{"formula": "Zr8NO3", "sg": "C2/m", "case": "neutral O interstitial, 36-atom cell, from the pure elements", "xc": "PBEsol", "energy of formation [eV]": -5.0}
{"formula": "tetragonal LaY2In", "sg": "I-4m2", "xc": "HSE06", "remark": "doubtful: it includes the strain energy of another functional's geometry", "ΔE_f [eV per atom]": -0.3}
{"formula": "Sc3ZnN", "sg": "Cmcm", "case": "(110) surface, 9.4 Å film", "xc": "HISS", "calculated band gap [eV]": 0.0}
{"formula": "tetragonal MoAl4(101)", "sg": "I4/m", "case": "t_film = 12.4 Å", "xc": "optB88-vdW", "workfunction [eV]": 4.3}
{"formula": "MnAl2", "sg": "Fddd", "case": "(010) surface, 3.9 Å film", "xc": "HSE06", "density of states N(E) averaged over approximately E_F ± 0.2 eV [states/eV per atom]": 0.459, "spin polarization around the Fermi energy [%]": -55.08, "largest atomic spin magnetic moment [μ_B]": 3.784}
{"formula": "RhAuIn4", "case": "film, in (101) orientation,, ~7 Å thick ({111} of the parent cubic lattice), outermost In replaced by Al", "xc": "HISS+SOC", "remark": "doubtful", "density of states N(E) averaged over approximately E_F ± 0.2 eV [states/eV per atom]": 0.461}
{"formula": "CdZn2S2Te", "sg": "Imm2", "xc": "MACE-MPA-0 (machine-learned potential)", "K_0 [GPa]": 52}
{"formula": "rhombohedral Nb2Cr3Al", "sg": "R-3m", "case": "In on the Al site (In_Al), substitution level 1/4", "xc": "r2SCAN+rVV10", "density of states N(E) averaged over approximately E_F ± 0.4 eV [states/eV per atom]": 0.606}
{"formula": "orthorhombic Fe5Pt2PdNi2(110)", "sg": "Pmmm", "case": "t_film = 6.4 Å", "xc": "r2SCAN", "net spin moment [μ_B/atom]": 1.8}
{"formula": "tetragonal dihafnium silicide (Hf2Si)", "sg": "I4/mcm", "case": "Pd on the Si site (Pd_Si), substitution level 1/8", "xc": "rMS-RPBEl", "substitutional energy [eV]": 1.3}
{"formula": "monoclinic Sc2BiS", "sg": "C2/m", "xc": "HSE06", "atomic volume [Å³/atom]": 22}
{"formula": "orthorhombic VMo5(100)", "sg": "Cmmm", "case": "t_film = 8.8 Å", "xc": "r2SCAN", "surface energy [J m⁻²]": 3.0}
{"formula": "trigonal TaPt3Se8", "sg": "P-3m1", "case": "neutral antisite Pt on the Se sublattice (Pt_Se) (site 1 of 4), 36-atom cell, chemical potentials of the pure elements", "xc": "r2SCAN+D3(BJ)", "energy of formation [eV]": 1.8}
{"formula": "orthorhombic RuCoAl(001)", "sg": "Cmcm", "case": "t_film = 4.2 Å", "xc": "PET-OMat-S (machine-learned potential)", "surface energy [J m⁻²]": 1.7}
{"formula": "MgFe4Rh5", "sg": "P4/mmm", "case": "(110) surface, 6.3 Å film", "xc": "LDA", "density of states N(E) averaged over approximately E_F ± 0.2 eV [states/eV per atom]": 0.950, "spin polarization around the Fermi energy [%]": -13.71, "largest atomic spin magnetic moment [μ_B]": 3.161}
{"formula": "tetragonal Ga2S2Te", "sg": "I41md", "xc": "v2-sregTM", "calculated largest energy gap near the Fermi level [eV]": 2.373, "calculated energy of the lowest unoccupied state relative to the highest occupied state [eV]": 2.373}
{"formula": "monoclinic Nb2WMo8(110)", "sg": "C2/m", "case": "t_film = 9.3 Å", "xc": "r2SCAN", "density of states N(E) averaged over approximately E_F ± 0.2 eV [states/eV per atom]": 0.805}
{"formula": "CoCu6", "sg": "R-3m", "xc": "BEEF-vdW", "remark": "doubtful: it includes the strain energy of another functional's geometry", "ΔE_f [eV per atom]": 0.1}
{"formula": "cubic ZrRhAs", "sg": "F-43m", "xc": "GAM", "atomic volume [Å³/atom]": 19}
{"formula": "AgPS4", "sg": "P-1", "case": "neutral Ag vacancy (site 2 of 2), 36-atom cell", "xc": "HSE06+D3(BJ)", "remark": "doubtful", "calculated largest energy gap near the Fermi level [eV]": 1.252}
{"formula": "Mg2Cd2Se3Te", "sg": "R3m", "xc": "MACE-MPA-0+D3(BJ) (machine-learned potential)", "ΔE_f [eV per atom]": -0.8}
{"formula": "monoclinic PtTaNbS4Se2", "sg": "Cm", "xc": "LDA", "density of states N(E) averaged over approximately E_F ± 0.4 eV [states/eV per atom]": 0.171, "ΔH_mix relative to PtNb2S4Se2 (C2/m) and PtTa2S4Se2 (C2/m) [meV/atom]": -0.218}
{"formula": "rhombohedral CaZn2TeO6", "sg": "R3", "case": "F on the O site (F_O) (site 1 of 2), substitution level 1/24", "xc": "HISS", "remark": "doubtful", "calculated largest energy gap near the Fermi level [eV]": 1.968}
{"formula": "monoclinic Sr4Sn2Bi5(100)", "sg": "P2/m", "case": "t_film = 16.0 Å", "xc": "r2SCAN+SOC", "workfunction [eV]": 4.0}
{"formula": "rhombohedral HgGa4Sb4Te(11-20)", "sg": "R3m", "case": "t_film = 4.4 Å", "xc": "LDA", "ionization potential (IP) [eV]": 5.1}
{"formula": "Cs2TaBr2I4", "sg": "C2/m", "case": "Ba substituting for Cs, 1 in 8", "xc": "PBEsol", "density of states N(E) averaged over approximately E_F ± 0.4 eV [states/eV per atom]": 0.734}
{"formula": "monoclinic MnSnSe4", "sg": "P2/m", "case": "ultrathin sheet, 1 ML", "xc": "LDA", "workfunction [eV]": 5.9}
{"formula": "orthorhombic Sr5Pt2Sn", "sg": "Fmmm", "case": "Zn on the Pt site (Zn_Pt), substitution level 1/8", "xc": "HSE12s", "density of states N(E) averaged over approximately E_F ± 0.4 eV [states/eV per atom]": 0.523}
{"formula": "orthorhombic CoN2O2I", "sg": "Pnma", "case": "S on the N site (S_N) (site 1 of 2), substitution level 1/16", "xc": "r2SCAN+D3(BJ)", "substitutional energy [eV]": 0.0}
{"formula": "tetragonal SrScSb", "sg": "P4/nmm", "case": "Hf on the Sc site (Hf_Sc), substitution level 1/8", "xc": "HSE06", "substitutional energy [eV]": 0.9}
{"formula": "trigonal Ti3GaCN", "sg": "P-3m1", "case": "Ge on the Ga site (Ge_Ga), substitution level 1/8", "xc": "r2SCAN+rVV10", "density of states N(E) averaged over approximately E_F ± 0.4 eV [states/eV per atom]": 0.390}
{"formula": "tetragonal Pt4Cu3Sn(100)", "sg": "I4/mmm", "case": "t_film = 8.0 Å", "xc": "HSE06", "remark": "doubtful", "workfunction [eV]": 4.9}